Relaxed structures from a DFT study of N on O's site in amorphous In-Ga-Zn oxide (In:Ga:Zn = 2:2:1)

They can include metastable forms and reference structures, such as a clean host or a free molecule. Learned potentials proposed many of the starting structures, and made any amorphous part.

A periodic cell (Ga28In28NO97Zn14, charge +1), relaxed in r2SCAN:
168
Lattice="12.8371 0 0 0 12.8371 0 0 0 12.8371" pbc="T T T"
O 6.218 1.609 0.228
O 4.933 11.359 0.317
O 0.34 0.07 0.405
Ga 7.824 0.75 0.404
Ga 11.649 11.897 0.548
O 9.284 1.795 0.598
In 5.635 3.621 0.714
O 2.618 4.995 0.65
Ga 11.233 8.744 0.7
Ga 1.381 9.907 0.745
O 6.449 6.276 0.848
In 8.523 10.728 1.005
Ga 2.571 3.16 1.076
In 1.067 6.379 1.105
O 2.236 8.304 1.098
O 9.428 5.025 1.216
O 12.415 10.182 1.241
O 9.531 8.924 1.295
O 3.333 0.687 1.498
O 12.565 4.639 1.541
O 12.01 7.369 1.656
O 2.236 11.205 1.734
O 10.36 11.978 1.826
Ga 1.491 0.282 1.879
Ga 7.791 5.568 1.877
In 5.729 7.968 1.906
O 7.529 12.419 1.865
Zn 10.999 5.757 2.049
Ga 4.079 11.156 1.984
O 7.173 3.808 2.134
In 9.353 3.017 2.23
O 1.492 2.317 2.352
O 4.218 3.432 2.38
O 11.312 2.379 2.602
O 7.216 9.492 2.562
O 4.436 9.475 2.779
Ga 0.019 3.314 2.871
O 4.255 6.715 2.86
In 4.412 1.328 3.152
O 1.262 6.611 3.217
O 7.647 6.824 3.183
In 2.719 8.183 3.227
Zn 12.371 10.704 3.208
O 0.301 12.739 3.245
In 9.013 8.389 3.304
In 10.894 0.463 3.357
Ga 4.162 4.998 3.479
O 4.804 12.01 3.499
Ga 7.497 0.196 3.615
O 8.984 1.316 3.727
O 10.895 9.256 3.687
O 6.337 1.688 3.782
O 10.503 6.395 3.873
O 0.845 9.407 3.884
In 12.319 7.677 3.968
Ga 6.917 3.473 4.096
O 8.781 4.032 4.075
In 6.02 10.241 4.23
O 5.761 4.862 4.41
O 0.008 4.007 4.575
O 2.894 4.572 4.718
O 11.352 11.68 4.67
Zn 6.61 6.535 4.844
O 7.491 11.625 4.812
O 3.341 1.179 4.885
Zn 1.271 5.563 4.947
Ga 9.771 5.297 5.161
O 5.866 8.248 5.161
O 2.786 8.475 5.303
Ga 10.488 10.124 5.349
In 0.338 0.059 5.402
O 11.26 1.37 5.464
Zn 9.168 2.381 5.47
O 9.008 8.851 5.475
Ga 1.32 9.652 5.689
O 0.339 6.989 5.774
O 1.84 11.514 5.79
In 2.663 2.88 5.865
In 3.88 12.319 5.934
Ga 12.168 3.017 6.04
O 7.109 3.079 5.984
O 8.145 6.034 6.111
Ga 4.376 8.592 6.137
O 0.893 1.906 6.213
O 10.388 3.864 6.166
O 4.699 10.441 6.207
O 11.982 9.453 6.287
O 5.848 0.062 6.822
Ga 10.539 0.231 6.818
O 8.713 0.949 6.771
Ga 9.047 7.6 6.813
O 9.781 11.281 6.771
Ga 6.091 1.836 6.947
O 10.598 6.558 6.919
In 7.701 11.802 7.032
O 4.321 2.389 7.27
O 12.335 12.277 7.41
In 7.37 4.548 7.537
In 12.372 7.71 7.542
O 2.453 4.212 7.589
O 1.4 9.628 7.569
O 12.487 3.847 7.737
O 4.062 8.117 7.894
Zn 11.287 10.5 7.901
O 5.477 5.305 8.027
O 6.729 10.139 7.976
Zn 1.391 11.591 7.992
O 3.349 12.259 8.137
Ga 4.179 4.031 8.203
O 10.797 1.322 8.349
In 10.779 4.865 8.264
O 6.771 2.592 8.522
O 8.733 8.025 8.538
In 4.728 10.56 8.534
Ga 1.142 3.537 8.742
O 8.981 4.053 8.709
Ga 2.39 8.552 8.663
In 8.806 1.761 8.833
O 1.17 7.233 8.89
Zn 4.847 6.82 9.143
O 11.531 8.947 9.084
O 8.231 12.424 9.211
Ga 11.856 0.158 9.342
In 3.531 1.195 9.34
Ga 7.397 9.084 9.325
O 1.515 1.847 9.384
O 10.764 11.469 9.568
O 11.494 6.228 9.731
O 3.192 9.75 9.795
O 0.575 11.9 9.849
O 4.119 3.321 9.899
O 6.217 7.849 9.997
O 1.189 4.626 10.235
Ga 0.428 6.337 10.344
In 9.984 7.831 10.348
O 5.621 10.866 10.429
Zn 6.756 12.43 10.414
O 5.337 0.905 10.489
In 6.344 2.757 10.6
Ga 9.268 11.437 10.692
O 8.339 2.028 10.83
N 8.437 9.664 10.83
In 12.185 10.149 10.757
Zn 2.33 11.175 10.752
O 4.11 6.275 10.933
O 11.694 1.066 10.981
O 2.819 0.143 11.213
O 8.623 6.514 11.324
In 0.905 1.081 11.387
In 2.983 4.489 11.389
In 6.48 6.586 11.62
Zn 10.127 2.064 11.662
O 10.893 3.85 11.704
O 6.4 4.425 11.768
O 11.449 8.383 11.77
O 1.186 10.052 11.792
Zn 9.565 5.079 11.941
O 1.301 6.845 11.864
Ga 5.678 10.007 12.023
O 8.102 12.193 12.049
Zn 3.202 7.61 12.142
O 7.604 9.556 12.089
O 10.697 11.087 12.075
O 1.286 2.842 12.439
In 4.443 0.582 12.486
O 3.905 2.83 12.579
Zn 12.488 3.726 12.597
O 5.021 8.417 12.689

A periodic cell (Ga28In28NO97Zn14, charge +1), relaxed in HSE06:
168
Lattice="12.8371 0 0 0 12.8371 0 0 0 12.8371" pbc="T T T"
O 6.188 1.553 0.296
O 4.927 11.376 0.33
O 0.344 0.069 0.411
Ga 7.81 0.729 0.441
Ga 11.658 11.89 0.543
O 9.238 1.812 0.611
O 2.592 4.995 0.632
In 5.638 3.55 0.728
Ga 11.233 8.739 0.713
Ga 1.376 9.907 0.745
O 6.559 6.402 0.806
In 8.539 10.732 0.985
Ga 2.558 3.171 1.069
In 1.052 6.385 1.103
O 2.216 8.302 1.102
O 9.444 5.02 1.227
O 12.413 10.178 1.245
O 9.537 8.953 1.305
O 3.337 0.655 1.526
O 12.575 4.636 1.56
O 12.009 7.367 1.663
O 2.224 11.199 1.739
In 5.71 8.005 1.84
O 10.374 11.996 1.814
Ga 1.483 0.277 1.89
Ga 7.805 5.59 1.86
O 7.553 12.384 1.887
Ga 4.062 11.172 1.987
O 7.159 3.851 2.124
Zn 11.011 5.753 2.08
In 9.351 3.019 2.236
O 1.487 2.311 2.333
O 4.218 3.431 2.38
O 7.208 9.467 2.545
O 11.304 2.379 2.615
O 4.289 6.701 2.816
O 4.437 9.478 2.753
Ga 0.019 3.301 2.877
In 4.426 1.322 3.149
O 1.266 6.627 3.21
O 7.732 6.791 3.21
In 2.75 8.148 3.189
Zn 12.349 10.69 3.221
In 9.006 8.402 3.295
O 0.294 12.744 3.261
In 10.896 0.459 3.355
Ga 4.182 4.997 3.481
O 4.798 11.992 3.514
Ga 7.504 0.193 3.624
O 8.993 1.3 3.73
O 6.353 1.697 3.739
O 10.888 9.236 3.699
O 10.557 6.366 3.904
O 0.843 9.417 3.915
In 12.327 7.69 4.005
Ga 6.915 3.483 4.092
O 8.779 4.006 4.073
In 6.029 10.236 4.184
O 5.777 4.883 4.411
O 0.035 3.987 4.578
O 2.913 4.573 4.719
O 11.327 11.67 4.662
Zn 6.642 6.565 4.826
O 7.446 11.63 4.823
O 3.411 1.209 4.901
Zn 1.275 5.561 4.931
Ga 9.766 5.282 5.151
O 5.898 8.29 5.163
O 2.886 8.501 5.232
In 0.312 0.048 5.411
Ga 10.434 10.127 5.35
O 11.259 1.36 5.479
Zn 9.18 2.373 5.471
O 8.966 8.844 5.453
Ga 1.499 9.697 5.62
O 0.367 6.999 5.776
O 1.876 11.56 5.77
In 2.667 2.882 5.861
Ga 12.178 3.008 6.04
O 7.093 3.077 5.978
In 3.902 12.35 5.953
O 10.407 3.864 6.147
O 8.168 6.031 6.117
O 0.906 1.895 6.181
Ga 4.427 8.599 6.166
O 4.639 10.451 6.308
O 11.798 9.403 6.354
O 5.851 0.07 6.849
Ga 10.528 0.228 6.831
O 8.704 0.966 6.788
Ga 9.078 7.607 6.803
O 9.737 11.309 6.761
Ga 6.089 1.846 6.958
O 10.615 6.561 6.953
In 7.689 11.813 7.05
O 4.326 2.397 7.27
O 12.323 12.264 7.391
In 7.381 4.541 7.519
In 12.375 7.74 7.52
O 1.376 9.607 7.47
O 2.458 4.194 7.586
O 12.481 3.818 7.748
O 4.009 7.992 7.847
Zn 11.219 10.474 7.917
O 5.502 5.277 8.049
O 6.715 10.165 8.012
Zn 1.374 11.579 7.97
O 3.333 12.317 8.142
Ga 4.184 4.026 8.198
In 10.793 4.87 8.261
O 10.785 1.289 8.371
O 6.776 2.6 8.524
O 8.751 8.06 8.522
In 4.729 10.655 8.54
Ga 2.384 8.55 8.582
Ga 1.146 3.543 8.746
O 8.998 4.041 8.662
In 8.806 1.766 8.835
O 1.14 7.272 8.888
Zn 4.846 6.806 9.146
O 11.541 8.926 9.126
O 8.222 12.433 9.229
Ga 7.399 9.075 9.323
Ga 11.843 0.127 9.355
In 3.516 1.213 9.369
O 1.515 1.863 9.409
O 10.747 11.449 9.57
O 3.162 9.79 9.678
O 11.49 6.187 9.77
O 0.558 11.868 9.823
O 4.119 3.324 9.898
O 6.234 7.82 9.992
O 1.227 4.652 10.218
Ga 0.433 6.345 10.335
In 9.999 7.819 10.332
O 5.574 10.915 10.45
Zn 6.754 12.454 10.439
O 5.328 0.934 10.517
In 6.341 2.775 10.58
Zn 2.305 11.172 10.724
Ga 9.254 11.425 10.69
O 8.325 2.045 10.819
N 8.405 9.67 10.841
In 12.176 10.129 10.768
O 4.121 6.255 10.941
O 11.694 1.034 10.992
O 2.801 0.142 11.216
O 8.65 6.479 11.271
In 0.895 1.088 11.394
In 2.994 4.485 11.388
In 6.527 6.546 11.585
Zn 10.111 2.046 11.674
O 10.897 3.814 11.733
O 6.378 4.403 11.803
O 11.418 8.385 11.785
O 1.18 10.058 11.793
O 1.284 6.854 11.867
Zn 9.596 5.072 11.955
Ga 5.66 10.032 12.023
Zn 3.195 7.587 12.136
O 7.586 9.585 12.078
O 10.706 11.091 12.067
O 8.116 12.198 12.066
O 1.282 2.838 12.432
In 4.418 0.574 12.493
O 3.895 2.818 12.591
Zn 12.488 3.721 12.63
O 4.966 8.463 12.675

A periodic cell (Ga28In28NO97Zn14, charge -1), relaxed in r2SCAN:
168
Lattice="12.8371 0 0 0 12.8371 0 0 0 12.8371" pbc="T T T"
O 6.752 9.528 0.176
O 6.193 1.522 0.321
O 0.276 0.14 0.417
Ga 7.813 0.653 0.404
O 4.674 11.502 0.388
O 9.216 1.772 0.6
O 2.557 5.034 0.607
O 6.736 6.724 0.648
Ga 11.191 8.788 0.639
Ga 11.59 11.93 0.574
In 5.693 3.549 0.682
Ga 1.336 9.97 0.811
Ga 2.55 3.214 1.084
In 1.01 6.425 1.063
O 9.331 4.977 1.19
O 9.431 8.891 1.162
In 8.279 10.669 1.163
O 1.986 8.346 1.269
O 12.344 10.234 1.263
O 12.496 4.669 1.434
O 3.245 0.821 1.515
O 11.932 7.397 1.619
In 5.561 8.169 1.6
Ga 7.726 5.694 1.778
O 2.131 11.289 1.84
O 10.279 12.015 1.824
Ga 1.421 0.378 1.886
Zn 10.907 5.782 1.891
O 7.432 12.43 1.93
Ga 3.965 11.223 2.086
In 9.278 3.03 2.208
O 7.055 3.977 2.169
O 1.419 2.4 2.336
O 4.183 3.47 2.359
O 11.241 2.403 2.584
Ga 12.764 3.382 2.796
O 4.296 6.738 2.767
O 4.423 9.529 2.795
O 7.297 9.493 2.805
In 4.378 1.383 3.168
O 1.241 6.549 3.193
In 2.71 8.144 3.24
Zn 12.388 10.696 3.222
O 7.805 6.699 3.275
In 9.025 8.348 3.299
O 0.258 12.816 3.264
In 10.873 0.469 3.354
Ga 4.149 5.037 3.448
O 4.731 12.068 3.572
Ga 7.45 0.228 3.663
O 8.962 1.297 3.743
O 10.891 9.225 3.652
O 6.32 1.753 3.756
O 10.562 6.321 3.81
In 12.318 7.64 3.911
O 0.844 9.391 3.906
Ga 6.877 3.535 4.117
O 8.756 3.956 4.076
In 6.02 10.215 4.306
O 12.78 4.026 4.523
O 5.685 4.876 4.481
O 11.354 11.651 4.648
O 2.89 4.591 4.709
Zn 6.594 6.547 4.778
Zn 1.235 5.525 4.907
O 7.433 11.681 4.874
O 3.407 1.244 4.962
Ga 9.775 5.255 5.082
O 5.893 8.224 5.231
O 2.826 8.45 5.313
Ga 10.515 10.095 5.338
In 0.373 0.075 5.398
O 11.288 1.341 5.442
Zn 9.125 2.37 5.466
O 9.047 8.834 5.474
O 0.376 6.997 5.727
Ga 1.337 9.632 5.695
O 1.872 11.517 5.767
In 2.713 2.936 5.922
In 3.92 12.316 5.937
Ga 12.169 3.006 5.984
O 7.091 3.096 6.006
O 8.159 5.951 6.04
O 10.38 3.827 6.133
O 0.925 1.948 6.17
Ga 4.403 8.58 6.186
O 4.74 10.437 6.185
O 12.031 9.445 6.269
Ga 9.057 7.508 6.718
Ga 10.56 0.21 6.792
O 8.731 0.936 6.776
O 10.636 6.505 6.798
O 9.803 11.269 6.757
O 5.849 0.103 6.861
Ga 6.082 1.874 6.989
In 7.706 11.815 7.061
O 4.337 2.458 7.367
O 12.389 12.286 7.374
In 12.406 7.646 7.5
O 2.485 4.269 7.638
In 7.407 4.575 7.562
O 1.522 9.622 7.559
O 12.508 3.841 7.672
Zn 11.357 10.508 7.869
O 4.218 8.201 7.98
O 6.76 10.146 7.993
Zn 1.453 11.571 7.982
O 5.558 5.355 8.139
In 10.775 4.832 8.178
O 3.4 12.224 8.16
O 10.828 1.318 8.307
Ga 4.203 4.137 8.304
O 8.643 7.7 8.44
O 6.824 2.592 8.548
In 4.759 10.467 8.608
Ga 1.137 3.527 8.71
O 9.012 4.02 8.729
Ga 2.477 8.491 8.654
In 8.837 1.701 8.836
O 1.263 7.167 8.778
O 11.712 8.972 9.022
Ga 7.575 9.039 9.21
O 8.233 12.355 9.23
Ga 11.887 0.16 9.313
In 3.601 1.206 9.324
O 1.58 1.863 9.353
Zn 5.113 6.839 9.433
O 11.619 6.279 9.47
O 10.813 11.481 9.512
O 0.624 11.918 9.818
O 3.16 9.696 9.866
O 4.188 3.358 9.967
O 1.062 4.559 10.244
Ga 0.49 6.325 10.234
In 10.221 7.827 10.182
O 6.32 8.064 10.199
O 5.377 0.94 10.523
O 5.48 10.984 10.521
Zn 6.788 12.404 10.478
In 6.424 2.764 10.618
O 3.679 6.276 10.573
N 8.77 9.455 10.601
In 12.256 10.21 10.745
Ga 9.313 11.262 10.681
O 8.37 1.862 10.831
Zn 2.367 11.206 10.755
O 11.738 1.122 10.916
O 2.817 0.194 11.191
In 0.916 1.113 11.381
In 2.903 4.487 11.367
O 9.047 6.558 11.377
Zn 10.142 2.015 11.676
O 10.718 3.855 11.681
O 11.564 8.461 11.737
O 1.18 6.901 11.812
Zn 2.99 7.67 11.79
Zn 9.008 4.744 11.915
In 7.642 7.95 11.913
O 1.219 10.161 11.859
O 6.942 4.225 11.953
O 10.782 11.165 12.004
Ga 5.237 10.108 12.086
O 8.08 12.022 12.107
O 1.254 2.892 12.415
In 4.389 0.649 12.502
Zn 12.392 3.769 12.453
O 3.917 2.893 12.581
O 4.329 8.637 12.668

A periodic cell (Ga28In28NO97Zn14, charge -1), relaxed in HSE06:
168
Lattice="12.8371 0 0 0 12.8371 0 0 0 12.8371" pbc="T T T"
O 6.725 9.507 0.161
O 6.178 1.492 0.35
O 0.295 0.143 0.414
Ga 7.808 0.643 0.423
O 4.659 11.499 0.376
O 9.184 1.789 0.606
O 2.544 5.045 0.59
Ga 11.605 11.938 0.566
In 5.701 3.515 0.692
O 6.75 6.746 0.667
Ga 11.184 8.792 0.651
Ga 1.328 9.965 0.803
Ga 2.552 3.238 1.083
In 0.997 6.431 1.068
In 8.227 10.65 1.141
O 9.329 4.977 1.21
O 9.434 8.935 1.186
O 1.976 8.343 1.269
O 12.342 10.234 1.257
O 12.505 4.673 1.447
O 3.261 0.783 1.545
O 11.925 7.399 1.62
In 5.515 8.157 1.564
Ga 7.727 5.702 1.792
O 2.122 11.279 1.832
O 10.329 12.056 1.83
Ga 1.425 0.373 1.89
Zn 10.911 5.78 1.917
O 7.463 12.415 1.942
Ga 3.952 11.227 2.076
In 9.281 3.029 2.212
O 7.044 3.993 2.168
O 1.422 2.401 2.307
O 4.184 3.468 2.364
O 11.238 2.421 2.602
Ga 12.774 3.378 2.798
O 4.284 6.731 2.753
O 4.416 9.523 2.764
O 7.285 9.509 2.801
In 4.394 1.371 3.17
O 1.235 6.564 3.192
In 2.708 8.137 3.226
Zn 12.363 10.688 3.216
O 7.866 6.701 3.288
In 9.007 8.395 3.3
O 0.272 12.836 3.28
In 10.893 0.482 3.361
Ga 4.161 5.034 3.455
O 4.731 12.05 3.562
Ga 7.469 0.225 3.67
O 6.334 1.75 3.732
O 10.887 9.209 3.665
O 8.977 1.29 3.751
O 10.61 6.285 3.831
In 12.318 7.641 3.932
O 0.834 9.395 3.915
Ga 6.873 3.532 4.114
O 8.746 3.943 4.071
In 6.001 10.23 4.285
O 12.823 4.003 4.525
O 5.707 4.897 4.466
O 11.353 11.65 4.642
O 2.91 4.59 4.722
Zn 6.624 6.569 4.771
Zn 1.244 5.529 4.902
O 7.405 11.685 4.881
O 3.469 1.257 4.978
Ga 9.765 5.24 5.065
O 5.892 8.244 5.211
O 2.855 8.477 5.28
Ga 10.509 10.099 5.343
In 0.364 0.066 5.404
O 11.293 1.337 5.457
Zn 9.139 2.365 5.469
O 9.047 8.833 5.47
O 0.391 7.01 5.731
Ga 1.385 9.652 5.667
O 1.886 11.537 5.766
In 2.72 2.93 5.919
Ga 12.184 2.999 5.98
O 7.074 3.093 6.005
O 8.181 5.949 6.049
In 3.929 12.331 5.961
O 10.399 3.833 6.108
O 0.942 1.935 6.152
Ga 4.416 8.594 6.181
O 4.732 10.45 6.193
O 11.988 9.438 6.286
Ga 9.084 7.508 6.715
O 9.79 11.282 6.749
Ga 10.562 0.206 6.805
O 8.732 0.942 6.787
O 10.66 6.521 6.822
O 5.859 0.106 6.875
Ga 6.08 1.875 7.003
In 7.705 11.82 7.065
O 4.337 2.448 7.378
O 12.383 12.281 7.364
In 12.413 7.672 7.492
O 1.507 9.617 7.522
O 2.491 4.247 7.632
In 7.408 4.563 7.551
O 12.5 3.812 7.678
Zn 11.344 10.502 7.874
O 4.204 8.187 7.96
O 6.752 10.163 8.004
Zn 1.449 11.57 7.972
O 5.565 5.327 8.143
In 10.788 4.844 8.162
O 3.404 12.246 8.162
O 10.819 1.289 8.329
Ga 4.203 4.119 8.308
O 8.664 7.738 8.426
O 6.827 2.596 8.554
Ga 2.472 8.505 8.624
In 4.758 10.491 8.601
Ga 1.139 3.523 8.706
O 9.029 4.014 8.677
In 8.837 1.698 8.832
O 1.249 7.197 8.787
O 11.713 8.963 9.039
Ga 7.574 9.043 9.204
O 8.232 12.35 9.24
Ga 11.877 0.141 9.334
In 3.595 1.21 9.342
O 1.586 1.868 9.365
Zn 5.103 6.824 9.422
O 11.607 6.263 9.494
O 10.805 11.465 9.514
O 3.147 9.737 9.806
O 0.611 11.9 9.802
O 4.177 3.347 9.971
O 1.083 4.571 10.222
Ga 0.484 6.324 10.227
In 10.214 7.827 10.186
O 6.327 8.043 10.175
O 5.37 0.945 10.54
O 5.479 10.975 10.516
Zn 6.784 12.402 10.486
In 6.431 2.754 10.615
O 3.684 6.25 10.582
N 8.757 9.447 10.61
In 12.243 10.199 10.75
Zn 2.338 11.214 10.748
Ga 9.309 11.251 10.685
O 8.372 1.865 10.814
O 11.749 1.113 10.927
O 2.806 0.204 11.198
In 0.918 1.133 11.386
In 2.897 4.468 11.362
O 9.028 6.564 11.369
Zn 10.135 2.013 11.679
O 10.714 3.843 11.71
O 11.532 8.475 11.747
O 1.154 6.891 11.817
Zn 2.979 7.62 11.799
Zn 9.023 4.759 11.936
In 7.617 7.941 11.888
O 1.205 10.158 11.854
O 6.919 4.197 11.96
O 10.793 11.191 11.992
Ga 5.218 10.109 12.077
O 8.075 12.017 12.122
O 1.257 2.909 12.4
In 4.375 0.649 12.511
Zn 12.391 3.781 12.475
O 3.915 2.887 12.599
O 4.312 8.631 12.642
